Simulation summary

crystal & system & functional & remark & result \\
\hline
elementary step Ru(CO)$_2$* + * → Ru(CO)* + CO* on Ru(10$\bar{1}$1) & - & harmonic transition-state theory on r2SCAN+rVV10//rev-vdW-DF2 & the same calculation in rev-vdW-DF2 missed its lab check on barriers & log10 of the forward rate constant in s⁻¹ (200 °C) 8.7; log10 of the forward rate constant in s⁻¹ (300 °C) 9.5; log10 of the forward rate constant in s⁻¹ (400 °C) 10.1; log10 of the backward rate constant in s⁻¹ (300 °C, per site at unit coverages) 9.0 \\
breakup of surface-bound SiF$_2$I$_2$ into surface-bound SiF$_2$I and I fragments on (021)-oriented, Si-terminated C49 TiSi$_2$ (crystal axes chosen so that a < c < b) & - & harmonic transition-state theory on r2SCAN+rVV10//rev-vdW-DF2 & the same calculation in rev-vdW-DF2 missed its lab check on barriers & log10 of the forward rate constant in s⁻¹ (200 °C) 10.3; log10 of the forward rate constant in s⁻¹ (300 °C) 10.7; log10 of the forward rate constant in s⁻¹ (400 °C) 11.0; log10 of the reaction probability per collision from the gas (300 °C) -2.8 \\
reaction RhCp(CO)2* → Rh(cyclo[CCHCHCHCH])(CO)2* + H* on Rh(111) & - & harmonic transition-state theory on optB88-vdW//rev-vdW-DF2 & the same calculation in rev-vdW-DF2 missed its lab check on barriers; it probably has a faster way to split & log10 of the forward rate constant in s⁻¹ (200 °C) 6.4; log10 of the forward rate constant in s⁻¹ (300 °C) 7.4; log10 of the forward rate constant in s⁻¹ (400 °C) 8.2; log10 of the reaction probability per collision from the gas (300 °C) 0.0 \\
reaction SiH4* → SiH3* + H* on Ni/Si-terminated NiSi(111) precovered with 1.3 (Cp) per nm² & slab area 1.54 × 10⁻¹⁴ cm² per cell & harmonic transition-state theory on RPBE//rev-vdW-DF2 & an adsorbed state may be short-lived; the barrier may be too low, as DFT didn't follow the whole path; the reactant is unbound in this method, so this means little & log10 of the forward rate constant in s⁻¹ (200 °C) 8.8; log10 of the forward rate constant in s⁻¹ (300 °C) 9.1; log10 of the forward rate constant in s⁻¹ (400 °C) 9.3 \\
adsorbed-state dissociation Al(N(CH$_3$)$_2$)(C$_2$H$_5$)* → Al(C$_2$H$_5$)* + N(CH$_3$)$_2$* on Al$_3$Sc(111) terminated by both Al and Sc & - & harmonic transition-state theory on rev-vdW-DF2 & this method missed its lab check on barriers; the saddle has no imaginary mode on a rigid slab & log10 of the forward rate constant in s⁻¹ (200 °C) 6.1; log10 of the forward rate constant in s⁻¹ (300 °C) 7.4; log10 of the forward rate constant in s⁻¹ (400 °C) 8.3; log10 of the backward rate constant in s⁻¹ (300 °C, per site at unit coverages) 10.3 \\
elementary step SiF$_2$(CH$_3$)$_2$* + * → SiF$_2$CH$_3$* + CH$_3$* on Mo(110) & - & harmonic transition-state theory on r2SCAN+rVV10//rev-vdW-DF2 & the same calculation in rev-vdW-DF2 missed its lab check on barriers; DFT didn't follow the whole path & log10 of the forward rate constant in s⁻¹ (200 °C) 6.1; log10 of the forward rate constant in s⁻¹ (300 °C) 6.9; log10 of the forward rate constant in s⁻¹ (400 °C) 7.4; log10 of the backward rate constant in s⁻¹ (300 °C, per site at unit coverages) -2.6; log10 of the reaction probability per collision from the gas (300 °C) -4.2 \\
reaction Ir(cod)(Cp)* → Ir(cod)* + (Cp)* on Ir(111) & cod: 1,5-cyclooctadiene & harmonic transition-state theory on r2SCAN+rVV10//rev-vdW-DF2 & the same calculation in rev-vdW-DF2 missed its lab check on barriers; the saddle is mainly another motion than the bond's breaking & log10 of the forward rate constant in s⁻¹ (200 °C) 2.3; log10 of the forward rate constant in s⁻¹ (300 °C) 4.4; log10 of the forward rate constant in s⁻¹ (400 °C) 5.8; log10 of the backward rate constant in s⁻¹ (300 °C, per site at unit coverages) -22.7; log10 of the reaction probability per collision from the gas (300 °C) -0.2 \\
reaction Ti(N(CH3)2)2NCl* → Ti(N(CH3)2)2Cl* + N* on N/Ti-terminated TiN(100) & - & harmonic transition-state theory on optB88-vdW//rev-vdW-DF2 & the same calculation in rev-vdW-DF2 missed its lab check on barriers & log10 of the forward rate constant in s⁻¹ (200 °C) -18.5; log10 of the forward rate constant in s⁻¹ (300 °C) -12.9; log10 of the forward rate constant in s⁻¹ (400 °C) -9.0; log10 of the backward rate constant in s⁻¹ (300 °C, per site at unit coverages) 10.7 \\
elementary step SiCH3* + * → CH3* + Si* on Co(0001) & - & harmonic transition-state theory on RPBE//rev-vdW-DF2 & - & log10 of the forward rate constant in s⁻¹ (200 °C) -4.5; log10 of the forward rate constant in s⁻¹ (300 °C) -1.5; log10 of the forward rate constant in s⁻¹ (400 °C) 0.6; log10 of the backward rate constant in s⁻¹ (300 °C, per site at unit coverages) 7.7 \\
surface reaction MoO(OH)Cl$_2$* + H* → MoOCl$_2$* + H$_2$O* on the Si-terminated Mo$_3$Si(110) surface & - & harmonic transition-state theory on RPBE//rev-vdW-DF2 & a lower path, on which other bonds change too, may exist; only an estimate, as no saddle converged & log10 of the forward rate constant in s⁻¹ (200 °C, per site at unit coverages) -1.1; log10 of the forward rate constant in s⁻¹ (300 °C, per site at unit coverages) 1.6; log10 of the forward rate constant in s⁻¹ (400 °C, per site at unit coverages) 3.4; log10 of the backward rate constant in s⁻¹ (300 °C, per site at unit coverages) 1.4 \\
the reaction CH3NCH* → CH3N* + CH* on Si-terminated NbSi2(10-12) & - & harmonic transition-state theory on rev-vdW-DF2 & this method missed its lab check on barriers & log10 of the forward rate constant in s⁻¹ (200 °C) 7.0; log10 of the forward rate constant in s⁻¹ (300 °C) 8.2; log10 of the forward rate constant in s⁻¹ (400 °C) 8.9; log10 of the backward rate constant in s⁻¹ (300 °C, per site at unit coverages) -1.5 \\
cleavage of chlorine from surface-bound TaCl$_4$, with TaCl$_3$ and Cl both staying adsorbed, on Al$_3$Ta(110) terminated by aluminum & - & harmonic transition-state theory on r2SCAN+rVV10//rev-vdW-DF2 & the same calculation in rev-vdW-DF2 missed its lab check on barriers; the program warned about an electronic state & log10 of the forward rate constant in s⁻¹ (200 °C) 6.2; log10 of the forward rate constant in s⁻¹ (300 °C) 7.4; log10 of the forward rate constant in s⁻¹ (400 °C) 8.2 \\
reaction cod* → cyclo[CH2CH2CHCHCH2CHCHCH]* + H* on Al/Ir-terminated IrAl(110) & cod: 1,5-cyclooctadiene & harmonic transition-state theory on rev-vdW-DF2 & this method missed its lab check on barriers & log10 of the forward rate constant in s⁻¹ (200 °C) 6.2; log10 of the forward rate constant in s⁻¹ (300 °C) 7.4; log10 of the forward rate constant in s⁻¹ (400 °C) 8.2; log10 of the backward rate constant in s⁻¹ (300 °C, per site at unit coverages) 5.6; log10 of the reaction probability per collision from the gas (300 °C) 0.0 \\
dissociation of adsorbed CH$_2$CHCHC into adsorbed CHCHCHC and H on the Co/Si-terminated CoSi(100) surface & - & harmonic transition-state theory on r2SCAN+rVV10//rev-vdW-DF2 & the same calculation in rev-vdW-DF2 missed its lab check on barriers; the slab's lower magnetic state isn't used & log10 of the forward rate constant in s⁻¹ (200 °C) 10.2; log10 of the forward rate constant in s⁻¹ (300 °C) 10.6; log10 of the forward rate constant in s⁻¹ (400 °C) 11.0; log10 of the backward rate constant in s⁻¹ (300 °C, per site at unit coverages) 8.4 \\
decomposition CH$_3$* → CH$_2$* + H* over Al-terminated γ-TiAl(110) & - & harmonic transition-state theory on RPBE//rev-vdW-DF2 & - & log10 of the forward rate constant in s⁻¹ (200 °C) -1.1; log10 of the forward rate constant in s⁻¹ (300 °C) 1.1; log10 of the forward rate constant in s⁻¹ (400 °C) 2.6; log10 of the backward rate constant in s⁻¹ (300 °C, per site at unit coverages) -0.1 \\
step CuCl* + H* ⟶ HCl* + Cu* on the Cu(111) slab & - & harmonic transition-state theory on r2SCAN+rVV10//rev-vdW-DF2 & the same calculation in rev-vdW-DF2 missed its lab check on barriers; only an estimate, as no saddle converged & log10 of the forward rate constant in s⁻¹ (200 °C, per site at unit coverages) -1.8; log10 of the forward rate constant in s⁻¹ (300 °C, per site at unit coverages) 1.1; log10 of the forward rate constant in s⁻¹ (400 °C, per site at unit coverages) 3.2; log10 of the backward rate constant in s⁻¹ (300 °C, per site at unit coverages) 12.8 \\
W(CH$_3$)$_2$* + H* -> W(CH$_3$)* + CH$_4$* step on the Si-terminated tetragonal WSi$_2$(112) slab & - & harmonic transition-state theory on rev-vdW-DF2 & this method missed its lab check on barriers; a much lower path may exist & log10 of the forward rate constant in s⁻¹ (200 °C, per site at unit coverages) 0.7; log10 of the forward rate constant in s⁻¹ (300 °C, per site at unit coverages) 3.0; log10 of the forward rate constant in s⁻¹ (400 °C, per site at unit coverages) 4.7; log10 of the backward rate constant in s⁻¹ (300 °C, per site at unit coverages) 1.6 \\
elementary step SiHCH$_3$* → CH$_3$* + SiH* over the Si termination of hexagonal MoSi$_2$(10$\bar{1}$1) & - & harmonic transition-state theory on RPBE//rev-vdW-DF2 & - & log10 of the forward rate constant in s⁻¹ (200 °C) -0.1; log10 of the forward rate constant in s⁻¹ (300 °C) 2.1; log10 of the forward rate constant in s⁻¹ (400 °C) 3.6; log10 of the backward rate constant in s⁻¹ (300 °C, per site at unit coverages) 0.4 \\
surface reaction OSiO* → SiO* + O* on the Si-terminated IrSi(011) surface (axes b < a < c) & - & harmonic transition-state theory on rev-vdW-DF2 & this method missed its lab check on barriers & log10 of the forward rate constant in s⁻¹ (200 °C) -0.2; log10 of the forward rate constant in s⁻¹ (300 °C) 2.2; log10 of the forward rate constant in s⁻¹ (400 °C) 3.9; log10 of the backward rate constant in s⁻¹ (300 °C, per site at unit coverages) 12.2 \\
reaction AlCpCl2* → AlCl2* + (Cp)* on Al-terminated Al3Ti(110) & - & harmonic transition-state theory on optB88-vdW//rev-vdW-DF2 & the same calculation in rev-vdW-DF2 missed its lab check on barriers; the saddle has no imaginary mode on a rigid slab & log10 of the forward rate constant in s⁻¹ (200 °C) 7.6; log10 of the forward rate constant in s⁻¹ (300 °C) 8.6; log10 of the forward rate constant in s⁻¹ (400 °C) 9.2; log10 of the backward rate constant in s⁻¹ (300 °C, per site at unit coverages) 9.5; log10 of the reaction probability per collision from the gas (300 °C) 0.0 \\
the reaction Al(C2H5)2(acac)* → Al(C2H5)2* + acac* on Al-terminated RuAl(100) & acac: acetylacetonate & harmonic transition-state theory on r2SCAN+rVV10//rev-vdW-DF2 & the same calculation in rev-vdW-DF2 missed its lab check on barriers; only an estimate, as no saddle converged & log10 of the forward rate constant in s⁻¹ (200 °C) -10.1; log10 of the forward rate constant in s⁻¹ (300 °C) -5.8; log10 of the forward rate constant in s⁻¹ (400 °C) -2.8; log10 of the backward rate constant in s⁻¹ (300 °C, per site at unit coverages) 8.4; log10 of the reaction probability per collision from the gas (300 °C) -2.8 \\
the reaction CoCp(CO)* → Co(Cp)* + CO* on Co/Si-terminated CoSi2(110) & - & harmonic transition-state theory on RPBE//rev-vdW-DF2 & - & log10 of the forward rate constant in s⁻¹ (200 °C) 6.3; log10 of the forward rate constant in s⁻¹ (300 °C) 7.5; log10 of the forward rate constant in s⁻¹ (400 °C) 8.2; log10 of the backward rate constant in s⁻¹ (300 °C, per site at unit coverages) 5.3 \\
CH$_3$NH* → CH$_3$* + NH* on Al/Co-terminated CoAl(110) & - & harmonic transition-state theory on rev-vdW-DF2 & this method missed its lab check on barriers & log10 of the forward rate constant in s⁻¹ (200 °C) 0.3; log10 of the forward rate constant in s⁻¹ (300 °C) 2.6; log10 of the forward rate constant in s⁻¹ (400 °C) 4.2; log10 of the backward rate constant in s⁻¹ (300 °C, per site at unit coverages) -4.1 \\
reaction Mo(NH2)(Cp)* → Mo(Cp)* + NH2* on Mo/N-terminated β-Mo2N(001) & - & harmonic transition-state theory on optB88-vdW//rev-vdW-DF2 & the same calculation in rev-vdW-DF2 missed its lab check on barriers & log10 of the forward rate constant in s⁻¹ (200 °C) 3.0; log10 of the forward rate constant in s⁻¹ (300 °C) 4.8; log10 of the forward rate constant in s⁻¹ (400 °C) 6.0; log10 of the backward rate constant in s⁻¹ (300 °C, per site at unit coverages) 7.7 \\
reaction Ni(Me-amd)2* → Ni(CH3NC(CH2)NCH3)(Me-amd)* + H* on Si-terminated NiSi2(111) & Me-amd: N,N'-dimethylacetamidinate & harmonic transition-state theory on r2SCAN+rVV10//rev-vdW-DF2 & the same calculation in rev-vdW-DF2 missed its lab check on barriers & log10 of the forward rate constant in s⁻¹ (200 °C) 3.5; log10 of the forward rate constant in s⁻¹ (300 °C) 5.0; log10 of the forward rate constant in s⁻¹ (400 °C) 6.0; log10 of the backward rate constant in s⁻¹ (300 °C, per site at unit coverages) 4.9; log10 of the reaction probability per collision from the gas (300 °C) 0.0 \\
reaction cyclo[CH2CH2CHCHCH]* → CpH* + H* on Sc/Si-terminated ScSi(010) (axes c < a < b) & - & harmonic transition-state theory on RPBE//rev-vdW-DF2 & the barrier may be too low, as DFT didn't follow the whole path & log10 of the forward rate constant in s⁻¹ (200 °C) 3.6; log10 of the forward rate constant in s⁻¹ (300 °C) 5.2; log10 of the forward rate constant in s⁻¹ (400 °C) 6.3; log10 of the backward rate constant in s⁻¹ (300 °C, per site at unit coverages) 7.0 \\
NH$_2$* dissociation to NH* + H* at the (111) surface of platinum & - & harmonic transition-state theory on RPBE//rev-vdW-DF2 & - & log10 of the forward rate constant in s⁻¹ (200 °C) 1.2; log10 of the forward rate constant in s⁻¹ (300 °C) 3.4; log10 of the forward rate constant in s⁻¹ (400 °C) 4.9; log10 of the backward rate constant in s⁻¹ (300 °C, per site at unit coverages) 2.2 \\
the reaction Ni(iPr-amd)2* → Ni(CH3CH(CH3)NC(CH3)NC(CH3)CH3)(iPr-amd)* + H* on Al/Ni-terminated NiAl(110) precovered with 21.9 Ni per nm² & 1.64 nm² cell, iPr-amd: N,N'-diisopropylacetamidinate & harmonic transition-state theory on r2SCAN+rVV10//rev-vdW-DF2 & the same calculation in rev-vdW-DF2 missed its lab check on clean surfaces' barriers; may include the slab's own magnetism; the barrier may be far too high, as the path may not begin at the reactant's lowest pose; the surface itself rearranges; may be too fast, as any rise to the separated fragments isn't counted & log10 of the forward rate constant in s⁻¹ (200 °C) 2.5; log10 of the forward rate constant in s⁻¹ (300 °C) 4.2; log10 of the forward rate constant in s⁻¹ (400 °C) 5.3 \\